DFT results

PtMn (P4/mmm), Nb substituting for Mn, 1 in 16 by HSE (remark: doubtful: the run may have ended in a false, metastable or unconverged electronic or spin state) -> DOS within ~0.4 eV of E_F 0.303 states/eV per atom
Ca2AgAl7 (P4mm), substitutional Mg on the Ag site (Mg_Ag), 1 in every 4 substituted by r²SCAN -> DOS within ~0.4 eV of E_F 0.232 states/eV per atom
ZrNbRuC (P-6m2) by HSE -> DOS within ~0.4 eV of E_F 0.498 states/eV per atom
Ag5Cu4 (I4/mmm) by mBEEF -> DOS within ~0.4 eV of E_F 0.293 states/eV per atom
TiNbAl6 (C2/m) by GGA-PBEsol -> DOS within ~0.4 eV of E_F 0.330 states/eV per atom
Ca2Ni3GaGe4 (P-4m2) by HSE -> DOS within ~0.4 eV of E_F 0.334 states/eV per atom
β-diniobium carbide (P-31m), substitutional Ce on the Nb site (Ce_Nb), 1 in every 18 substituted by HSE -> DOS within ~0.4 eV of E_F 0.425 states/eV per atom
Ba2YAg3Bi4 (P-4m2), neutral Bi vacancy defect (Vac_Bi) (site 1 of 3), periodic cell with 30 atoms by HSE -> DOS within ~0.4 eV of E_F 0.371 states/eV per atom
YPtPdIn (P6_3mc), substitutional Ti on the Y site (Ti_Y), 1 in every 8 substituted by r²SCAN -> DOS within ~0.4 eV of E_F 0.540 states/eV per atom
L12 Pt3Sn by v2-sregTM -> DOS within ~0.4 eV of E_F 0.342 states/eV per atom
Ti4NbC4 (I4/m), substitutional N on the C site (N_C), 1 in every 16 substituted by GGA-PBEsol -> DOS within ~0.4 eV of E_F 0.379 states/eV per atom
TaSn2S3Se3 (P3m1) by rVV10 -> DOS within ~0.4 eV of E_F 0.282 states/eV per atom
B2 MnPd (Pm-3m), substitutional Cr on the Mn site (Cr_Mn), 1 in every 16 substituted by HSE -> DOS within ~0.4 eV of E_F 0.370 states/eV per atom, spin polarization near the Fermi level -1.36 %, net magnetic moment of the simulation cell (spin only) 0.203 μB, largest atomic spin magnetic moment 4.526 μB
delta′-Ti2N (I41/amd), Nb substituting for Ti, 12.5% Nb by HSE -> DOS within ~0.4 eV of E_F 0.359 states/eV per atom
RhCo2 (Fd-3m) by r²SCAN -> DOS within ~0.4 eV of E_F 0.774 states/eV per atom, spin polarization near the Fermi level -69.75 %, largest atomic spin magnetic moment 2.081 μB
MoPd4 (I4/m), neutral H interstitial (H_i), periodic cell with 30 atoms by HSE12s -> DOS within ~0.4 eV of E_F 0.560 states/eV per atom